Simulation summary

Compound	System	Functional	Remark	Shift in Hf 4f7/2 binding energy from that of Hf bound to 3 N and 5 C in tris(dimethylamido)cyclopentadienylhafnium vapour [eV]
hydroxylated monoclinic HfO2(-111), with 2.3 terminal OH and 2.3 bridging OH per nm²	Hf atom (in C6H18HfN3; bonded to 3 N, and to 2 O of the surface) of the adsorbed product of the step O-H* + HfCp(NMe2)3 → O-Hf(NMe2)3* + CpH, coverage 0.76 per nm²	HSE06 ΔSCF on r2SCAN+rVV10 geometries	not checked against measurements; the product may have lower forms; less sure for a transition metal in a compound	0.21